| Formula | Symmetry | Case | Method | Remark | Result |
|---|---|---|---|---|---|
| In5Ga2PSb6 | Cm | neutral Ga-on-In antisite (site 1 of 5), 42-atom cell, from the pure elements | HSE06 | doubtful: it includes the strain energy of another functional's geometry | ΔEf -0.07 eV |
| barium rhodium palladium antimonide (BaRhPdSb2) | - | (100)-cut slab, about 9 Å thick (on the ordered crystal's own axes), with Ni for the outermost Rh | r2SCAN | - | workfunction 3.82 eV |
| YRS (YbRh2Si2) | I4/mmm, No. 139 | Si_Rh⁰ defect, 25-atom cell | r2SCAN | doubtful | mean density of states in a window of roughly ±0.4 eV centred on EF 2.287 states/eV per atom |
| CaY2As2 | P4/mbm | (100) surface, 11.6 Å film | HISS | - | workfunction 3.56 eV |
| cesium lithium yttrium iodide (Cs2LiYI6) | Fm-3m, No. 225 | V_Li⁰ defect, 40-atom cell | HSE06+SOC | - | calculated widest DOS gap near the Fermi level EF 3.596 eV; maximum site-projected spin moment 0.101 μB; largest orbital moment magnitude on any atom 0.091 μB |
| Zr-Al compound Zr5Al3 | I4/mcm, No. 140 | (101) face, 7.2 Å film | r2SCAN | - | mean density of states in a window of roughly ±0.2 eV centred on EF 1.206 states/eV per atom |
| Ti-Mn-Fe-Al compound TiMnFeAl | F-43m, No. 216 | (110) face, 8.2 Å film | PBEsol | doubtful | calculated E_gap 0.00 eV |
| ordered Ba0.5Ca0.5S | P6_3/mmc, No. 194 | (11-20) face, 10.4 Å film | HISS | - | electron affinity 1.41 eV |
| La3Ag2Al7 | R-3m | Pb substituting for Ag, 1 in 8 | rMS-RPBEl | doubtful: it includes the strain energy of another functional's geometry | substitution energy E_sub 1.23 eV |
| indium rhodium fluoride (InRhF6) | C2/m, No. 12 | - | HSE06+D3 | - | calculated minimum direct band gap 4.039 eV |
| LaNiAgSi2 | P4/nmm | (100) surface, 8.3 Å film | LDA | doubtful: it includes the strain energy of another functional's geometry | surface energy σ 1.65 J/m² |
| Pb3SSe2 | P-1, No. 2 | As_Se defect (site 1 of 2), 1 in 8 | optB88-vdW | doubtful | substitution energy E_sub 1.62 eV |
| In7AlPAs7 | Pmm2 | neutral In vacancy (site 5 of 7), 32-atom cell, from the pure elements | r2SCAN | doubtful: it includes the strain energy of another functional's geometry | ΔEf 4.47 eV |
| Ta-Co-Ni compound TaCo2Ni | I-4m2, No. 119 | (100) face, 5.4 Å film | vdW-DF-cx | doubtful: it includes the strain energy of another functional's geometry | surface energy σ 3.49 J/m² |
| Au-Ag-Zn-Ni compound Au6Ag15Zn10Ni2 | Cm, No. 8 | close pair | r2SCAN | - | a-axis length 9.131 Å; cell parameter along the b axis 11.89 Å; lattice parameter c 9.875 Å; d_min(Ni–Ni) 2.661 Å |
| Bi4As3 | R-3m | neutral C interstitial, 28-atom cell | r2SCAN | - | mean density of states in a window of roughly ±0.4 eV centred on EF 0.473 states/eV per atom |